Calculated properties

(10-11) Zr2GaN surface in P6_3/mmc, hexagonal
functional: r2SCAN meta-GGA
surface energy: 1.70 J/m2

(100) MnFe8 surface in I4/mmm, tetragonal
functional: r2SCAN meta-GGA
surface energy: 2.26 J/m2

MgPdZn in Cmcm, (131) surface
functional: r2SCAN meta-GGA
surface energy: 1.13 J/m2

(10-12) 4H-SiC surface in P6_3mc, hexagonal
functional: r²SCAN+rVV10
remark: may be polar
surface energy: 3.88 J/m2
measured: SiC (hexagonal, P63mc): mean surface energy 3 J/m²

(310) W11Al4 surface in P4_2/mnm, tetragonal
functional: r2SCAN meta-GGA
surface energy: 3.01 J/m2

(001) LiMg6GaO8 surface in P4/mmm, tetragonal
functional: r2SCAN meta-GGA
remark: may be polar
surface energy: 1.81 J/m2

(110) Ba2In2O5 surface in Ima2, orthorhombic
functional: r²SCAN+rVV10
surface energy: 1.17 J/m2

Y4Pt3Ga in Pm, (102) surface
functional: r2SCAN meta-GGA
surface energy: 1.21 J/m2

(01-12) Zn2In2O5 surface in R3m, rhombohedral
functional: r2SCAN meta-GGA
remark: may be polar
surface energy: 1.02 J/m2

(041) TiTe5 surface in Cmcm, orthorhombic
functional: DFT-LDA
surface energy: 0.18 J/m2

Ti3Zn3O in Fd-3m, (100) surface
functional: DFT (PBEsol)
surface energy: 2.07 J/m2

(101) SrNi4Sn2 surface in I4/mcm, tetragonal, non-spin-polarized
functional: DFT (PBEsol)
surface energy: 1.31 J/m2

(210) Zn16Si16Sb31P surface in C2, monoclinic
functional: r2SCAN meta-GGA
remark: may be polar
surface energy: 0.65 J/m2

Ta4GeB in P4/mcc, (001) surface
functional: r2SCAN meta-GGA
surface energy: 2.68 J/m2

(31-1) Mn3Ga4 surface in C2/m, monoclinic
functional: r2SCAN meta-GGA
surface energy: 1.12 J/m2

(001) ScVSi surface in P4/nmm, tetragonal
functional: r²SCAN+rVV10
surface energy: 1.30 J/m2

SrPd2Sb2 in P4/nmm, (201) surface
functional: r²SCAN+rVV10
surface energy: 0.95 J/m2

(111) Be2C surface in Fm-3m, cubic
functional: r2SCAN meta-GGA
surface energy: 1.52 J/m2

(100) Sc3AsTe3 surface in P2_1/m, monoclinic
functional: r²SCAN+rVV10
surface energy: 0.47 J/m2

(112) Fe5Ni6Ge surface in P4/mmm, tetragonal
functional: r2SCAN meta-GGA
surface energy: 2.11 J/m2

(110) Ba3Ga2O6 surface in I4/mmm, tetragonal
functional: r2SCAN meta-GGA
surface energy: 0.65 J/m2

ErPd3Zn2 in P63/mmc, (10-13) surface
functional: r2SCAN meta-GGA
surface energy: 1.39 J/m2

(11-22) Ta2Ni3Ge surface in P6_3/mmc, hexagonal
functional: r2SCAN meta-GGA
surface energy: 2.49 J/m2

(100) Sr2(CN2)F2 surface in Cmce, orthorhombic
functional: r²SCAN+rVV10
surface energy: 0.91 J/m2

(015) Ca3Cu4Sn4 surface in Immm, orthorhombic
functional: r2SCAN meta-GGA
surface energy: 0.86 J/m2

(010) Cu2GeSeS2 surface in Cc, monoclinic
functional: r²SCAN+rVV10
surface energy: 0.62 J/m2

(201) ScPtSi2 surface in Pnma, orthorhombic
functional: r2SCAN meta-GGA
surface energy: 1.56 J/m2

Y3GeN2 in P63/mmc, (21-30) surface
functional: DFT-LDA
surface energy: 1.52 J/m2

(010) Ca3MoO6 surface in P2_1/c, monoclinic
functional: r²SCAN+rVV10
surface energy: 1.23 J/m2

CsCuSe4 in P212121, (011) surface
functional: r2SCAN meta-GGA
surface energy: 0.16 J/m2

(110) PrRhSi2 surface in Cmcm, orthorhombic
functional: r2SCAN meta-GGA
surface energy: 1.47 J/m2

(230) CsKSnBi surface in Pbcm, orthorhombic
functional: r²SCAN+rVV10
surface energy: 0.35 J/m2